Within r2SCAN+rVV10, I41/amd TiO2(101) on Pnnm OsP2(001) is found to have an ideal work of separation (W_sep) of 1.28 J/m², a shortest distance across the interface of 1.66 Å and an interface dipole of -0.150 eV.